MgCdZn2O4 (I-42m) / PBE+U (remark: doubtful: it includes the strain energy of another functional's geometry) / mixing energy relative to CdZnO2 and MgZnO2 in the P-4m2 structure: 0.351 meV atom⁻¹